compound; symmetry; case; method; remark; formation energy [eV]
rock-salt TiN; Fm-3m; neutral N vacancy, 32-atom cell, Ti-rich; DFT (PBE); -; -0.91
hexagonal Nb₅C₂N₃; No. 187; point defect V_{N}× (site 2 of 2), 40-atom cell, chemical potentials of the pure elements; r2SCAN meta-GGA; doubtful: it includes the strain energy of another functional's geometry; 4.44
triclinic GeSi₉C₂; No. 1; point defect V_{C}× (site 1 of 2), 24-atom cell, chemical potentials of the pure elements; DFT (PBEsol); -; 0.13
W3MoSi8; P2/m; neutral W vacancy (site 2 of 2), 24-atom cell, from the pure elements; DFT (PBE); -; 3.02
Cd2SSe; P3m1; neutral Cd vacancy (next to 3 S and 1 Se), 36-atom cell, from the pure elements; DFT (PBEsol); -; 3.60
rhombohedral Ti₂CN; No. 166; point defect Hᵢ×, 28-atom cell, chemical potentials of the pure elements; DFT-LDA; doubtful: it includes the strain energy of another functional's geometry; 1.16
rhombohedral ScInN₂; No. 166; point defect In_{Sc}×, +1.6% equibiaxial strain in (0001) ∥ cubic {111}, supercell size: 28 atoms, pure elemental reservoirs; DFT-LDA; doubtful: it includes the strain energy of another functional's geometry; 4.79
HgZn2S3; P63mc; neutral Hg-on-S antisite (next to 4 Zn), 36-atom cell, from the pure elements; DFT (PBE); -; 3.95
trigonal TiMo₃Al₂C₂; No. 156; point defect Al_{Mo}× (site 2 of 3), 32-atom cell, chemical potentials of the pure elements; PET-OMat-S (machine-learned potential); -; 0.71
orthorhombic PbGe₃O₈; No. 71; point defect V_{Ge}× (site 2 of 2), 24-atom cell, chemical potentials of the pure elements; DFT (PBEsol); -; 10.92
hexagonal WMoSe₄; No. 187; point defect V_{Mo}×, 24-atom cell, chemical potentials of the pure elements; DFT-LDA; doubtful: it includes the strain energy of another functional's geometry; 5.45
orthorhombic W₃Mo₅; No. 47; point defect V_{W}× (next to 6 Mo and 2 W), W-rich limit, 32-atom supercell; r2SCAN meta-GGA; doubtful: it includes the strain energy of another functional's geometry; 3.46
LiInTe2; P4/mmm; neutral Te vacancy (next to 4 In and 2 Li), 32-atom cell, from the pure elements; DFT (PBE); doubtful: it includes the strain energy of another functional's geometry; 0.69
AlF3; Cmcm; neutral F vacancy (site 1 of 4), 24-atom cell, F-rich; DFT (PBEsol); -; 6.77
Nb2AlC MAX phase; P63/mmc; neutral Al-on-C antisite, under -0.75% of biaxial strain in the (0001) plane (on the ordered crystal's own axes), 32-atom cell, from the pure elements; DFT (PBE); -; 6.01
trigonal Ti₃VSi₂C₂; No. 156; point defect v_{C}× (next to 3 Ti and 3 V), 32-atom cell, chemical potentials of the pure elements; r2SCAN meta-GGA; doubtful; 2.64
rhombohedral GeSi₄; No. 160; point defect Siᵢ×, Ge-rich limit, 30-atom supercell; MACE-MPA-0 (machine-learned potential); -; 2.83
tetragonal Ba₂ZrTiO₆; No. 99; point defect Hᵢ×, 30-atom cell, chemical potentials of the pure elements; DFT (PBE); -; 1.31
KNbO3; P4mm; neutral O vacancy (next to 1 Nb), 30-atom cell, from the pure elements; r2SCAN+D3(BJ); doubtful: it includes the strain energy of another functional's geometry; 6.12
Nb₂CSn MAX phase; -; point defect V_{Sn}×, 32-atom cell, chemical potentials of the pure elements; r2SCAN+rVV10; doubtful: it includes the strain energy of another functional's geometry; 1.46
SnGe3SSe3; Pm; neutral Sn-on-Se antisite (next to 3 Ge), 32-atom cell, from the pure elements; rVV10; -; 1.97
MnZnAl4Te8; P1; neutral Li interstitial, 28-atom cell, from the pure elements; DFT (PBE); doubtful: it includes the strain energy of another functional's geometry; -0.47
rhombohedral Ba₃Mn₂O₈; No. 166; point defect V_{Ba}× (6-fold site), 26-atom cell, chemical potentials of the pure elements; DFT (PBEsol); doubtful: two programs disagree under PBEsol; 6.83
rock-salt LaSb; No. 225; point defect V_{La}×, La-rich limit, 32-atom supercell; PET-OMat-S (machine-learned potential); -; 5.09